Simulation summary

formula; symmetry; system; theory; remark; result
Sn2Ge9Si; Cm; -; GGA-PBEsol; doubtful: it relaxed to a cell whose proportions differ from the given one's by over 8%; DOS within ~0.4 eV of EF 0.077 states/eV per atom
ordered Mg0.5Cd0.5S0.75Te0.25; R3m, #160; (11-20) slab, film 8.4 angstroms in thickness; r2SCAN+rVV10; -; CBM depth below vacuum 3.81 eV
1T'-tantalum ditelluride; -; Bi_Te (site 3 of 3), substitution level 1/18; rev-vdW-DF2; doubtful: it includes the strain energy of another functional's geometry; ΔE_sub 1.18 eV
ordered InSe0.875S0.125; P3m1, #156; neutral V_Se (site 7 of 7), 48-atom simulation cell; r2SCAN+D3(BJ); -; "mean outward relaxation of the nearest neighbours around the defect -0.380 angstrom; largest atomic shift in the host crystal 0.382 angstrom"